formula & symmetry & theory & bulk modulus K [GPa] \\
\hline
CaCu$_{3}$Ga$_{2}$Nb$_{2}$O$_{12}$ & Pn$\bar{3}$, no. 201 & r2SCAN meta-GGA & 217 \\